DFT results

[DFT-r2SCAN] ZrTi4C5 (I4/m): enthalpy of formation = -0.9 eV per atom